First-principles data

* bare Si(001)-2×1, band of the umbrella of CH3 bonded to Si (one mode per cell) at the reacting site after the step SiH3CH3(g) → SiH2CH3* + H* (at neighbouring atoms of two dimers in one row (bare Ge and bare Ge)), cell area 2.4 nm²: PBEsol (remark: not checked against measurements; the product may have lower forms; rough, from few k-points) IR band intensity per simulation cell (sum over both field directions parallel to the surface) 29 km/mol